At the r²SCAN level, CaPdAl (Pbcm, No. 57) shows a G of 32 GPa and a tensile modulus of 82 GPa.

According to r2SCAN+rVV10, Sc4SnS2 (Cmcm) has a G of 46 GPa and a tensile modulus of 119 GPa.

At the r2SCAN+U level, NaFeW2O8 (P2/c) shows a G of 50 GPa and a tensile modulus of 129 GPa.

According to r2SCAN+rVV10, Ge3TeSe2 (Cm, No. 8) has a G of 25 GPa and a tensile modulus of 61 GPa.